Calculated properties

| Compound | Symmetry | Method | Result |
|---|---|---|---|
| MnPa6Cl15 | Fmm2, no. 42 | r2SCAN+U+rVV10 | average atomic basin volume of manganese from Bader analysis 20.1 Å3; average atomic basin volume of protactinium from Bader analysis 21.7 Å3; average atomic basin volume of chlorine from Bader analysis 32.5 Å3 |
| CuAuGa2S4 | I-4, no. 82 | DFT (r2SCAN) | average QTAIM charge of Cu 0.55 e; average QTAIM charge of Au 0.17 e; average QTAIM charge of Ga 1.31 e; average QTAIM charge of S -0.83 e |
| Sb3O4Cl | P2/c, no. 13 | hybrid DFT (HSE06) | calculated min. direct gap 4.11 eV; calculated Eg (with SOC) 3.88 eV; calculated smallest direct gap including spin–orbit coupling (SOC) 4.07 eV |
| CaLa6Se8 | Fm-3m, no. 225 | r2SCAN+rVV10 | calculated energy gap 0.00 eV |